Simulation summary

| compound | symmetry | case | method | remark | interstitial He–vacancy binding energy without zero-point correction (positive = attractive) [eV] | energy released when the vacancy captures an interstitial He atom (positive if exothermic, with r²SCAN zero-point correction) [eV] |
|---|---|---|---|---|---|---|
| Ni2Si | Pnma | He trapped at a vacancy of Ni, the lowest of the inequivalent Ni sites, He next to 5 Si and 8 Ni | RPBE on rescaled r2SCAN geometries | not checked against measurements; includes the vacancy's move to another kind of site | 2.77 | 2.79 |